DFT results

At the HSE06 level, a near-interfacial La atom occupying one Si site in a stack of SiO2 on the polar planes of 4H-SiC (SiC side of interface 2 between C-face 4H-SiC(000-1) and SiO2, depth 0.9 Å, site with bonds to 4 C) (remark: one site in one model) shows a net spin magnetic moment in charge state -2 of 1 μ_B, a nearest-neighbor distance of the La atom, to C, charge state -2 of 2.280 angstrom, a q_IAO(La), charge state -2 of 0.74 e and a largest atomic Hirshfeld spin population, on C, charge state -2 of 0.44 μ_B.